Q: What does rev-vdW-DF2//r²SCAN+rVV10 give for the removal of one surface atom as NH3(g) on structurally rearranged NH$_{2}$- and NH-functionalized amorphous Si$_{3}$N$_{4}$ that has adsorbed 3.4 HF molecules per square nanometer (in-plane supercell area: 1.16 nm2) (remark: not checked against measurements; a rebuilt layer, which a real surface needn't reach; an upper bound; one patch of a glass that a learned potential made)?
A: The energy of removal at the most favourable site found, using surface ligands where any are needed is 1.36 eV.